{"formula": "(110) tetragonal CoRhNb2 surface", "sg": "P4/mmm", "case": "7.9 Å film", "xc": "r2SCAN+rVV10", "near-Fermi-level density of states (DOS, window half-width ≈ 0.2 eV) [states/eV per atom]": 1.010}
{"formula": "(0001) trigonal ZnCuAs surface", "sg": "P-3m1", "case": "7.2 Å film", "xc": "hybrid DFT (HSE06)", "near-Fermi-level density of states (DOS, window half-width ≈ 0.2 eV) [states/eV per atom]": 0.336}
{"formula": "(001) tetragonal AgHf surface", "sg": "P4/nmm", "case": "19.6 Å film", "xc": "DFT (LDA)", "near-Fermi-level density of states (DOS, window half-width ≈ 0.2 eV) [states/eV per atom]": 0.824}
{"formula": "AgRhSr4", "case": "thin (010)-oriented layer, about 14 Å thick (on the ordered crystal's own axes), with Ca for the outermost Sr", "xc": "hybrid DFT (HSE06)", "near-Fermi-level density of states (DOS, window half-width ≈ 0.2 eV) [states/eV per atom]": 0.549}